First-principles data

Q: What does r2SCAN+rVV10 give for a surface N atom (bonded to 3 Al, and to Al of the adsorbate; 1.7 Å below the adsorbate-free surface's top heavy atom) beside the adsorbed product of the step N-H* + AlMe2(OiPr) → N-AlMe(OiPr)* + CH4 on NH2/H-terminated AlN(10-10) (one NH2 on each top-layer Al, one H on each top-layer N) (adsorbate coverage of 1.08 per nm²) (remark: the product may have lower forms)?
A: The minimum N–Al bond length is 1.88 Å, the maximum bond distance r_max(N–Al) is 1.90 Å and the N(surface)-Al(adsorbate) bond distance is 1.92 Å.